- K2NiF4-type Ca2GeO4: hybrid DFT (HSE06) lattice parameter a 5.280 Å, cell length b 5.280 Å, c lattice constant 11.72 Å, mass density 4.407 g/cc, mean NN distance 1.986 Å, Ca–neighbour distance averaged over the 9 closest atoms 2.552 Å [measured: a = 3.7, c = 11.88 Å (K2NiF4 type, 298 K, X-ray powder diffraction), density 4.42 g/cm³ (K2NiF4 type, 298 K, X-ray density, X-ray powder diffraction)]
- potassium aluminum sulfide (KAlS2) (space group C2/c): MS-PBEl electron effective mass m* 0.37 m0
- titanium telluride (Ti3Te4) (space group C2/m), (110) surface plane, 10.7 Å slab: MVS near-Fermi-level density of states (DOS, window half-width ≈ 0.2 eV) 0.751 states/eV per atom
- Pt-Cu-Al compound PtCu2Al (space group P4/mmm), neutral aluminum-on-platinum antisite defect, 32 atoms per supercell: DFT (PBEsol) near-Fermi-level density of states (DOS, window half-width ≈ 0.4 eV) 0.366 states/eV per atom
- TiV4Cr (space group C2/m), (010) surface, 10.4 Å film: DFT (r2SCAN) vacuum work function 4.6 eV
- Ti6VRh5 (space group Cmmm): hybrid DFT (HSE06) (remark: doubtful: it includes the strain energy of another functional's geometry) E_form -0.8 eV/atom
- perovskite RbCuF3(100) surface (space group I4/mcm), 8.8 Å slab: DFT (r2SCAN) mean NN distance 2.052 Å, geometric slab thickness excluding atomic radii 8.343 Å, smallest interatomic separation 1.807 Å
- titanium molybdenum nitride (TiMoN) (space group P4/nmm), neutral nitrogen vacancy, 24 atoms per supercell: LAK near-Fermi-level density of states (DOS, window half-width ≈ 0.4 eV) 0.475 states/eV per atom